Computed values

| Crystal | System | Method | Remark | Result |
|---|---|---|---|---|
| gas-phase dissociative ionization e⁻ + Ir(NMe2)3 → Ir(NMe2)2 + NMe2⁺ (rearranged) + 2 e⁻ | - | B2GP-PLYP-D3(BJ)//ωB97X-D3(BJ) | not checked against measurements | thermochemical threshold at 0 K 8.88 eV |
| aqueous cleavage of the Si-N bond of Si(SiH3)2(NH2)-NHSiH3 (a cluster model of silicon-rich nitride) by F⁻ | 3 added explicit waters, c(etchant) = 1 mol/L, along the associative path | ωB97M-V/SMD//B3LYP-D4 | this method missed its lab check | electronic energy of the pre-reaction complex with respect to the separated reactants -39.6 kJ mol⁻¹; E$_{el}$(TS1, Si-F formation) − E$_{el}$(separated reactants) -39.0 kJ mol⁻¹; electronic energy of adduct IM1 with respect to the separated reactants -47.2 kJ mol⁻¹; ΔE(TS2, H transfer) relative to separated reactants 2.7 kJ mol⁻¹; relative electronic energy of the second intermediate (adduct, separated reactants set to zero) -3.2 kJ mol⁻¹; ΔE$_{el}$(separated reactants → product complex) -61.3 kJ mol⁻¹ |